{"formula": "P in place of one Ta atom 3.3 Å below the N-terminated ε-TaN(10-11) surface", "xc": "rev-vdW-DF2", "distance between P and the closest Ta atom [Å]": 2.40}